First-principles data

A surface In atom (bonded to 5 O, and to O of the adsorbate; 1.0 Å below the adsorbate-free surface's top heavy atom; one of 2 alike) beside intact adsorbed acetylacetone (enol) on bare bixbyite In2O3(111) (coverage 0.56 per nm²) was studied in HSE06 ΔSCF on r²SCAN+rVV10 geometries (remark: at best metastable, as a reacted form is lower), where its indium 3d5/2 core-electron binding energy shift (ΔCEBE) from the same level in the substrate equals 0.08 eV. An In atom (bonded to 3 Cl, and to 3 Rh of the surface) of intact adsorbed InCl3 on bare Rh(111) (coverage 1.01 per nm²) was studied in r²SCAN ΔSCF on r²SCAN+rVV10 geometries (remark: not checked against measurements; at best metastable, as a reacted form is lower), where its XPS chemical shift of In 3d5/2 vs. In bonded to 3 Cl in InCl3(g) (adsorbate-free surface work function added) equals -4.18 eV, its In 3d5/2 binding-energy shift excluding final-state relaxation, with the pre-adsorption surface work function added (reference: In bonded to 3 Cl in gas-phase InCl3) equals -0.73 eV and its final-state (FS) term of the In 3d5/2 CLS (ref. In bound to 3 Cl in InCl3 gas, adsorbate-free surface WF added) equals -3.45 eV.